With r²SCAN, we obtain for a Fe-for-Al substitution in Al4ZnNi (Fddd) (1 in 16) a substitution energy of 1.34 eV.
Calculations on a Pb-for-Ag substitution in InAgMg2Se4 (Cm) (1 in 4) with r2SCAN+rVV10+SOC (remark: doubtful: it includes the strain energy of another functional's geometry) yield a substitution energy of 0.96 eV.
With HSE, we obtain for a Sb-for-Bi substitution in BiPd4BaP2 (P4/mmm) (1 in 4) (remark: doubtful: it includes the strain energy of another functional's geometry) a substitution energy of -0.40 eV.
Calculations on Ru substituting for In (site 1 of 2) in bixbyite In2O3 (Ia-3) (1 in 16) with HSE (remark: doubtful: it includes the strain energy of another functional's geometry) yield a substitution energy of 2.15 eV.
With MS-PBEl, we obtain for a vanadium-for-Ta substitution in TaTi3C2N2 (R-3m) (1 in 4) (remark: doubtful: it includes the strain energy of another functional's geometry) a substitution energy of 0.34 eV.
With GGA-PBEsol, we obtain for a Ni-for-Cr substitution (site 1 of 2) in HfCr2CaO6 (R3) (1 in 8) a substitution energy of 2.97 eV.
With SevenNet-0 (machine-learned potential), we obtain for a Bi-for-Cu substitution in Cr2CuTe4 (I4_1/amd) (1 in 4) a substitution energy of 1.09 eV.
With optB88-vdW, we obtain for a Sb-for-Nb substitution in cubic perovskite NbBaO3 (1 in 8) (remark: doubtful) a substitution energy of 5.84 eV.
Calculations on a Cu-for-Ir substitution in Sn4PtIr (P4/mmm) (1 in 4) with HSE yield a substitution energy of 1.75 eV.
Calculations on a Sb substitutional (site 2 of 4) in Te (P2_12_12_1) (1 in 32) with r2SCAN+D3(BJ) yield a substitution energy of 0.49 eV.
With HSE, we obtain for a Ga-for-Ge substitution (site 3 of 3) in Cu3K2Ge5O14 (P-1) (1 in 5) (remark: doubtful: it includes the strain energy of another functional's geometry) a substitution energy of 1.20 eV.
With r2SCAN+rVV10, we obtain for a P-for-S substitution in AgSO4 (P-1) (1 in 6) (remark: doubtful: it includes the strain energy of another functional's geometry) a substitution energy of -1.89 eV.
Calculations on an Ag-for-Mg substitution in In3MgCa4 (R-3m) (1 in 4) with SevenNet-l3i5 (machine-learned potential) yield a substitution energy of -0.37 eV.
Calculations on an In-for-Zn substitution in kesterite ZnCu2GeTe4 (1 in 4) with PET-OMAD-S (machine-learned potential) yield a substitution energy of 0.40 eV.
With HSE, we obtain for a Cd-for-In substitution in InSeS (P2_1/c) (1 in 8) (remark: doubtful: it includes the strain energy of another functional's geometry) a substitution energy of 1.40 eV.
Calculations on a Se-for-N substitution (next to 4 Nb and 2 Zr) in NbZrCN (Pmm2) (1 in 8) with MS-B86bl (remark: doubtful: it includes the strain energy of another functional's geometry) yield a substitution energy of 2.74 eV.